Within r²SCAN, BaSrPI (space group R-3m, #166) is found to have a volume of 37.7 Å^3/atom.
Within r²SCAN, YRh2B2C (space group I4/mmm) is found to have a volume of 12.2 Å^3/atom.
Within r²SCAN, Y4Mg5Al3 (space group P-6m2, #187) is found to have a volume of 23.5 Å^3/atom.
Within r²SCAN, Sc2In3Pb3 (space group P-4m2, #115) is found to have a volume of 25.1 Å^3/atom.
Within r²SCAN, Mg2SnO4 (space group Pnma, #62) is found to have a volume of 11.7 Å^3/atom.
Within r²SCAN, NaMn2PN4 (space group I-42m) is found to have a volume of 10.5 Å^3/atom.
TlRhTe2 (space group R-3m, #166) (ISPIN = 1) was studied in r²SCAN, where its volume equals 27.0 Å^3/atom.
AlSi2P5 (space group Pmmn, #59) was studied in r²SCAN, where its volume equals 20.1 Å^3/atom.